Calculated properties

HSE06 run on tetragonal La1 Mg2 Zn2 (I4/mmm) finished: DOS near EF (about ±0.2 eV) = 0.623 states/eV per atom
r2SCAN run on trigonal Al1 In2 Sb3 (P3m1) finished: lattice parameter a = 4.544 Å, unit-cell edge length c = 11.14 Å, mass density = 5.184 g/cm³, mean nearest-neighbour distance = 2.751 Å
r²SCAN+D3(BJ) run on monoclinic Ge1 In1 S3 (C2/m) finished: electron effective mass m* = 0.31 m_e
WC run on monoclinic ordered Mg0.25Cd0.25Hg0.25Zn0.25Se (Pm) (remark: doubtful: it includes the strain energy of another functional's geometry) finished: ΔHf = -0.66 eV atom⁻¹
HSE06 run on InAl4P3As2 (R3m) finished: computed energy gap = 1.86 eV
PBEsol run on trigonal ordered AlAs0.75Sb0.25 (P3m1) finished: C13 = 33.44 GPa, C33 = 136.6 GPa, C44 = 27.88 GPa, Poisson's ratio (Voigt–Reuss–Hill average) = 0.276, HV (empirical estimate) = 5.252 GPa, polycrystalline longitudinal elastic wave velocity vl = 5.385 km/s
HSE06 run on Hf2Nb2CN2 (Imm2) finished: average volume per atom = 12.7 Å^3/atom
r2SCAN run on tetragonal Ba1 In1 Sr2 (P4mm) finished: ΔHf = -0.29 eV atom⁻¹